First-principles data

Within DFT (r2SCAN), Ti3P-type Ta3Si is found to have a net magnetic moment μ of 0.00 μB/atom.